Simulation summary

formula & system & method & remark & result \\
\hline
S-substituted N dangling bond (three Ga back-bonds) near the SiO₂/polar GaN interface & in the GaN, 1.1 Å away from interface 2 with SiO₂, nitrogen face (0001̄) & HSE06 hybrid DFT & one site in one model & total spin moment in charge state +2 0.00 μ_B; S–Ga bond length, the shortest bond of the S atom, in charge state +2 2.215 angstrom; IAO partial charge on S (charge state +2) -0.15 e \\
Hf on Mo's site beside O on S's site in free-standing monolayer 2H-MoS2 & - & HSE06 hybrid DFT & such sites, shapes and spins missed their lab check & spin magnetic moment per supercell, charge state +1 1 μ_B; nearest-neighbor distance of the Hf atom (to O) in the +1 charge state 2.04 angstrom; net Bader charge of Hf in the +1 charge state 2.13 e; nearest-neighbor distance of the O atom (to Hf) in the +1 charge state 2.04 angstrom; net Bader charge of O in the +1 charge state -1.16 e; nearest-neighbor distance of the Hf atom (to O) in the 0 charge state 2.06 angstrom \\
Se vacancy plus one H atom near the interface of amorphous Al₂O₃ on monolayer WSe₂ & 1.6 Å from interface 1 in monolayer WSe₂ & HSE06+D3(BJ) & one site in one model & total spin moment in charge state -2 1 μ_B; H–W bond length, the shortest bond of the H atom, in charge state -2 1.843 angstrom; IAO partial charge on H (charge state -2) -0.18 e; largest atomic Hirshfeld spin population, on W, charge state -2 0.57 μ_B \\
N on O's site near the interface of amorphous SiO2 on amorphous InGaZnO4 & 1.3 Å into the amorphous InGaZnO4 from interface 1, at a site bonded to 1 Ga + 2 In & HSE06 hybrid DFT & one site in one model & total spin moment in charge state +2 1 μ_B; N–O bond length, the shortest bond of the N atom, in charge state +2 1.344 angstrom; IAO partial charge on N (charge state +2) -0.29 e; largest atomic Hirshfeld spin population, on N, charge state +2 0.67 μ_B \\
V_O + S near the interface of a-HfO₂ on a-InGa₃Zn₂O₈ & 0.7 Å from interface 1 on the amorphous InGa₃Zn₂O₈ side & HSE06 hybrid DFT & one site in one model & total spin moment in charge state +5 1 μ_B; S–O bond length, the shortest bond of the S atom, in charge state +5 1.484 angstrom; IAO partial charge on S (charge state +5) 1.23 e; largest atomic Hirshfeld spin population, on S, charge state +5 0.45 μ_B \\
interstitial Cu near the interface of Si4O5N2 on Si(001) & 0.0 Å into the Si from interface 2, bonded to 1 H + 1 N + 1 O + 2 Si at charge +1 & HSE06 hybrid DFT & one site in one model & total spin moment in charge state +1 0.00 μ_B; Cu–H bond length, the shortest bond of the Cu atom, in charge state +1 1.787 angstrom; IAO partial charge on Cu (charge state +1) 0.75 e \\
In on Hf's site near the interface of amorphous HfO2 on amorphous In2O3 & 5.4 Å into the amorphous HfO2 from interface 1, at a site bonded to 7 O & HSE06 hybrid DFT & one site in one model & total spin moment in charge state +1 0.00 μ_B; In–O bond length, the shortest bond of the In atom, in charge state +1 2.101 angstrom; IAO partial charge on In (charge state +1) 1.19 e \\
vacancy of Sn beside an adatom of H in free-standing monolayer 1T-SnS2 & - & HSE06 hybrid DFT & such sites, shapes and spins missed their lab check & spin magnetic moment per supercell, charge state -1 0.0 μ_B; nearest-neighbor distance of the H atom (to S) in the -1 charge state 1.35 angstrom; perpendicular height of the H atom above the sheet's outermost atomic plane for q = -1 0.87 angstrom; net Bader charge of H in the -1 charge state 0.01 e; spin magnetic moment per supercell, charge state -2 1 μ_B; nearest-neighbor distance of the H atom (to S) in the -2 charge state 1.34 angstrom \\